Computed values

With HSE06+D3, we obtain for ZnAsS3 (space group C2/m) (+1% biaxial strain in the (001) plane) a lowest optical-branch frequency at the BZ center (negative for an imaginary mode) of 51.78 cm-1.

With r2SCAN, we obtain for CuBC4N4 (space group P-43m) (-2.4% biaxial strain in the (111) plane) a lowest optical-branch frequency at the BZ center (negative for an imaginary mode) of 68.42 cm-1, a mean electronic dielectric constant ε_∞ of 3.157, an orientationally averaged refractive index in the long-wavelength limit of 1.777 and a birefringence Δn (n_e − n_o) of 0.041.

With PET-OMAD-S (machine-learned potential), we obtain for AgInSe2 (space group R-3m) (+1.5% uniaxial strain along [1-100]) a lowest optical-branch frequency at the BZ center (negative for an imaginary mode) of 58.12 cm-1.

With HISS, we obtain for MgCoGe (space group P4/nmm) (-0.75% biaxial strain in the (001) plane) a lowest optical-branch frequency at the BZ center (negative for an imaginary mode) of 158.7 cm-1.

With SevenNet-l3i5 (machine-learned potential), we obtain for LaY2Cu (space group P4mm) a lowest optical-branch frequency at the BZ center (negative for an imaginary mode) of 47.01 cm-1.

With PBEsol, we obtain for AlB4N5 (space group I-4) (+4.5% biaxial strain in the (001) plane) a lowest optical-branch frequency at the BZ center (negative for an imaginary mode) of 423.9 cm-1, a κ_l,avg (300 K) of 99.08 W m-1 K-1, a basal-plane (⊥ c) lattice thermal conductivity at T = 300 K of 96.39 W m-1 K-1, a phonon thermal conductivity along the c-axis at 300 K of 104.5 W m-1 K-1 and a directionally averaged lattice thermal conductivity at 300 K without isotope scattering of 106.1 W m-1 K-1.

Calculations on TiMoTe4 (space group Pmmn) with rVV10 yield a lowest optical-branch frequency at the BZ center (negative for an imaginary mode) of 19.89 cm-1.

With r2SCAN, we obtain for NaAg4Br5 (space group I4/mmm) (+1.6% biaxial strain in the (001) plane, other dimensions held) a lowest optical-branch frequency at the BZ center (negative for an imaginary mode) of 21.65 cm-1.

Calculations on Ag2HgGeS3Se (space group Cm) with PET-OMat-S+D3(BJ) (machine-learned potential) yield a lowest optical-branch frequency at the BZ center (negative for an imaginary mode) of 14.38 cm-1.

Calculations on LiO (space group P-62m) with PBEsol yield a lowest optical-branch frequency at the BZ center (negative for an imaginary mode) of 110.0 cm-1, a κ_l,avg (300 K) of 7.074 W m-1 K-1, a basal-plane (⊥ c) lattice thermal conductivity at T = 300 K of 6.239 W m-1 K-1, a phonon thermal conductivity along the c-axis at 300 K of 8.744 W m-1 K-1 and a directionally averaged lattice thermal conductivity at 300 K without isotope scattering of 7.103 W m-1 K-1.

With PBEsol, we obtain for InAlSb2 (space group Pmn21) a lowest optical-branch frequency at the BZ center (negative for an imaginary mode) of 27.62 cm-1, a κ_l,avg (300 K) of 9.278 W m-1 K-1 and a directionally averaged lattice thermal conductivity at 300 K without isotope scattering of 9.335 W m-1 K-1.

With EAM (force field), we obtain for Ta2MoAu (space group Fm-3m) a lowest optical-branch frequency at the BZ center (negative for an imaginary mode) of 116.4 cm-1.

Calculations on TaNbMo2C2 (space group P3m1) with MACE-MPA-0 (machine-learned potential) yield a lowest optical-branch frequency at the BZ center (negative for an imaginary mode) of 64.69 cm-1.

With BEEF-vdW, we obtain for SrMg4Sc (space group F-43m) a lowest optical-branch frequency at the BZ center (negative for an imaginary mode) of 98.57 cm-1.

With HSE06, we obtain for ZrIr2In (space group P4/mmm) a lowest optical-branch frequency at the BZ center (negative for an imaginary mode) of 117.4 cm-1.

With optB88-vdW, we obtain for In4BiSb3 (space group P-43m) (+0.8% uniaxial strain along [001]) a lowest optical-branch frequency at the BZ center (negative for an imaginary mode) of 22.68 cm-1.

Calculations on KCdSbCl6 (space group P312) (-1% biaxial strain in the (0001) plane) with HSE06 yield a lowest optical-branch frequency at the BZ center (negative for an imaginary mode) of 29.97 cm-1.

With PBEsol, we obtain for ZrAuLi2 (space group Pmm2) a lowest optical-branch frequency at the BZ center (negative for an imaginary mode) of 111.5 cm-1, an electron-phonon interaction constant lambda of 0.555 and a mean free path of electrons at 300 K of 3.287 nm.

With HSE06, we obtain for CdCo2P2 (space group I4/mmm) (+1.5% biaxial strain in the (100) plane) a lowest optical-branch frequency at the BZ center (negative for an imaginary mode) of 116.3 cm-1.

With PBEsol, we obtain for CaCl4 (space group P-1) a lowest optical-branch frequency at the BZ center (negative for an imaginary mode) of 42.85 cm-1, a mean electronic dielectric constant ε_∞ of 3.890 and an orientationally averaged refractive index in the long-wavelength limit of 1.972.

Calculations on anti-ThCr2Si2-type La2BiO2 (+1.6% biaxial strain in the (001) plane, other dimensions held) with PBEsol yield a lowest optical-branch frequency at the BZ center (negative for an imaginary mode) of 55.48 cm-1.

Calculations on AgInI4 (space group I-4) (at 3 GPa) with r2SCAN+D3(BJ)-ATM yield a lowest optical-branch frequency at the BZ center (negative for an imaginary mode) of 37.58 cm-1, a mean electronic dielectric constant ε_∞ of 5.125 and an orientationally averaged refractive index in the long-wavelength limit of 2.264.

Calculations on YRuAl2 (space group Cmcm) (on the lattice of YCoAl2) with PET-OMat-S (machine-learned potential) yield a lowest optical-branch frequency at the BZ center (negative for an imaginary mode) of 101.3 cm-1.

Calculations on Y3AlGeO8 (space group Cm) with PBEsol yield a lowest optical-branch frequency at the BZ center (negative for an imaginary mode) of -76.76 cm-1, a mean electronic dielectric constant ε_∞ of 4.075 and an orientationally averaged refractive index in the long-wavelength limit of 2.019.